Simulation summary

Compound	Space group	Method	Remark	K/G	Longitudinal sound velocity [km/s]	v_t [km/s]	Debye velocity [km/s]	T_D [K]	Minimum lattice thermal conductivity [W/(m K)]
silver gold antimonide (Ag2Au3Sb)	Cmmm	DFT (r2SCAN)	metallic, and in good metals electrons carry most of the heat	7.63	3.07	1.03	1.17	131	0.40